[HSE06] wurtzite AlN in P6_3mc, Zn-on-Al substitution paired with a Zn-on-Al substitution, charge -1, spin 1/2, about Cs symmetry, nucleus: N with 3 Al at 1.85 to 1.87 Å and 1 Zn at 2.04 Å, 3.12 Å from the atom with the most spin: isotropic hyperfine parameter A_iso of ¹⁴N = 8.20 MHz, ¹⁴N anisotropic hyperfine constant b (A∥ = a + 2b) = 6.30 MHz, ¹⁴N NQCC = 1.36 MHz, EFG asymmetry parameter η = 0.00, atomic spin population (Voronoi partitioning) = 0.120 electrons, s-orbital spin population in the atom's PAW sphere = 0.005 electrons